DFT results

Calculations on Ca2Pt2Al in Immm with PBEsol yield an enthalpy of formation of -0.96 eV per atom. Calculations on Ba2Ga6SiGe in #38 (1:1 superlattice) with r²SCAN+D3(BJ) (remark: doubtful) yield a DOS near EF (about ±0.4 eV) of 0.220 states/eV per atom. With r2SCAN, we obtain for B2 NiMn a DOS near EF (about ±0.4 eV) of 0.488 states/eV per atom, a spin polarization P close to the Fermi level of -37.01 % and a maximum spin magnetic moment on a single atom of 3.861 Bohr magnetons. With rigid-ion Morse (force field), we obtain for ZrTiO4 in Pmn21 (2 + 2 superlattice) a cell volume per atom of 12.5 Å^3/atom. With HSE06, we obtain for Cu6InSn in #129 (2:2 superlattice) a DOS near EF (about ±0.4 eV) of 0.211 states/eV per atom, an isotropic shear modulus μ (Hill approximation) of 32.45 GPa, an E_Hill of 88.48 GPa and a ν (Hill average) of 0.363. Calculations on UPS in #129 with LDA yield a DOS near EF (about ±0.4 eV) of 1.684 states/eV per atom, a spin polarization P close to the Fermi level of 53.90 % and a maximum spin magnetic moment on a single atom of 1.592 Bohr magnetons. Measurements on it find an ordered moment of 1.6 μB (ZrSiS type, for U). With r2SCAN, we obtain for Fe3CoPdPt in #10 (2:2 superlattice) (remark: doubtful: it includes the strain energy of another functional's geometry) an enthalpy of formation of -0.16 eV per atom. Calculations on Nb3Ta2Mo2 in #166 with PBEsol yield a cell volume per atom of 16.8 Å^3/atom. With r²SCAN+D3(BJ), we obtain for TaNbS4 in #160 (2:2 superlattice) an enthalpy of formation of -1.28 eV per atom. Calculations on a sheet of Sb2S2Te (two layers, parallel, S over Sb) with HSE12s yield a computed Eg (direct) of 1.475 eV. With MACE-MPA-0 (machine-learned potential), we obtain for TaNbRu2Co2Pt2 in #47 (1:1 superlattice) an isotropic shear modulus μ (Hill approximation) of 134.7 GPa, an E_Hill of 346.9 GPa, a ν (Hill average) of 0.288, a longitudinal wave speed cL in a polycrystal of 5.645 km s⁻¹, a polycrystalline transverse sound velocity of 3.079 km s⁻¹ and a Debye temperature (elastic) of 420.4 K. With PBEsol+DMFT, we obtain for MnAsTe2 in #166 (2:2 superlattice) a computed bandgap of 0.00 eV. Calculations on post-perovskite CaSnO3 with r2SCAN yield a me* of 0.35 m_0. Calculations on Hf2Zn in #139 with LDA yield a DOS near EF (about ±0.4 eV) of 0.764 states/eV per atom. Calculations on A15 Mo3Si in Pm-3n with PET-OMAD-S (machine-learned potential) yield an enthalpy of formation of -0.37 eV per atom. When it is measured, the formation enthalpy is -113 kJ/mol, or -0.293 eV/atom. With PBEsol, we obtain for Au2In2Sn in #156 an enthalpy of formation of -0.06 eV per atom. Calculations on MnFeCo2Si2 in #26 (1:1 superlattice) with rVV10 (remark: doubtful: it includes the strain energy of another functional's geometry) yield an enthalpy of formation of -0.33 eV per atom. Calculations on Zr2Cu2SiGeP2 in #115 (1:1 superlattice) with HSE06 yield a DOS near EF (about ±0.4 eV) of 0.126 states/eV per atom. Calculations on VRh in #65 with PBEsol yield an enthalpy of formation of -0.40 eV per atom. Calculations on HfZrNi2Si2Ge2 in #25 (1:1 superlattice) with r2SCAN yield an enthalpy of formation of -0.59 eV per atom. Calculations on ScTlCu2O4 in #164 (1:1 superlattice) with r2SCAN yield an enthalpy of formation of -1.63 eV per atom. With LDA, we obtain for WPtAl in #129 a DOS near EF (about ±0.4 eV) of 0.460 states/eV per atom. Calculations on CaSn2Se3 in P-3m1 with HLE17 yield a me* of 0.25 m_0. Calculations on alpha-AgAlO2 with PBEsol yield an enthalpy of formation of -2.02 eV per atom. With PBEsol, we obtain for Pb3SnSe2S2 in #25 (2:2 superlattice) a cell volume per atom of 26.6 Å^3/atom. Calculations on TiTaWCo in #216 with PBEsol yield an enthalpy of formation of -0.15 eV per atom. Calculations on Pd6CuAuIn2 in P-1 (2 + 2 superlattice) with r2SCAN yield a cell volume per atom of 15.8 Å^3/atom. Calculations on GdLuO3 in P-3m1 (2 + 2 superlattice) with WC (remark: doubtful) yield a me* of 6.97 m_0. Calculations on Cs2LuScTe4 in #166 (1:1 superlattice) with r2SCAN yield a me* of 0.68 m_0. Calculations on 3R-CuAlO2 with PBEsol+DMFT yield a long-time d-shell moment in the paramagnet (maximum over sites) of 0.004 Bohr magnetons and a largest instantaneous d-shell moment m_inst of 0.364 Bohr magnetons. With PET-OMat-S (machine-learned potential), we obtain for Co2PdNi3 in #156 a cell volume per atom of 11.7 Å^3/atom. Calculations on Eu2Li2Te2HF in #11 (2:2 superlattice) with PBEsol yield an isotropic shear modulus μ (Hill approximation) of 26.66 GPa, an E_Hill of 65.92 GPa, a maximum spin magnetic moment on a single atom of 6.740 Bohr magnetons, a ν (Hill average) of 0.236, a longitudinal wave speed cL in a polycrystal of 3.555 km s⁻¹ and a polycrystalline transverse sound velocity of 2.089 km s⁻¹.